Calculated properties

Compound & Space group & System & Functional & Remark & Result \\
\hline
HfTaMo2Ge2 & P4mm, #99 & - & MS-B86bl & - & E_f -0.33 eV per atom \\
Cd5STe4 & C2/m, #12 & - & DFT (r2SCAN) & - & mean distance between the cadmium site and the 6 closest atoms 3.003 Å \\
HfZrV2Se8 & P2/m, #10 & pressure: 1 GPa & rev-vdW-DF2 & - & total magnetic moment per atom 0.18 Bohr magnetons per atom \\
Lu3CuO6 & P-1, #2 & -3% uniaxial strain parallel to [010] & DFT-PBEsol & - & strain energy 10.38 meV atom⁻¹; stress along the uniaxial loading direction (positive for tension) -8.851 GPa \\
Ba2Sb2O7 & C2/m, #12 & - & MACE-MPA-0 (machine-learned potential) & - & E_f -2.07 eV per atom \\
Zr2WNb2C5 & R-3m, #166 & - & PET-OMAD-S (machine-learned potential) & without LO-TO splitting & highest Γ-point phonon frequency 692 cm⁻¹ \\
ScAsSeTe2 & R-3m & on the lattice of ScSbSeTe2 & HSE06+D3(BJ) & - & calculated electronic band gap 0.68 eV \\
BaHfV2O8 & P-3m1, #164 & - & CHGNet 0.3.0 (machine-learned potential) & - & V/N 17.4 A^3/atom \\
Cu2FeAlO4 & P-31m, #162 & - & MACE-MPA-0 (machine-learned potential) & - & B0 113 GPa \\
LiAgAlInS4 & I-4, #82 & [001], [100] shear strain component = +0.75% & hybrid DFT (HSE06) & doubtful & hole effective mass (harmonic mean over directions) 1.482 m₀ \\
Sn4Si3 & R3m, #160 & (0001) in-plane biaxial strain of +2% & DFT (LDA) & - & electronic density of states near the Fermi level (within about 0.4 eV) 0.089 states/eV per atom \\
Ge3S2Te4 & P3m1, #156 & (0001) in-plane biaxial strain of +1% & DFT (LDA) & - & calculated electronic band gap 0.00 eV \\